With HSE06, we obtain for palladium replacing zinc in ZnO (charge 0, spin 1, about Cs symmetry, nucleus: Zn with 4 O at 1.96 to 1.99 Å, 3.12 Å from the atom with the most spin, mean of 2 alike) (remark: the isotropic part lacks core polarization) a ⁶⁷Zn principal hyperfine coupling constant (smallest in magnitude) of -1.56 MHz, a zinc-67 hyperfine interaction along the principal axis of intermediate coupling strength of -1.80 MHz and a zinc-67 hyperfine interaction along the principal axis of strongest coupling of -2.24 MHz.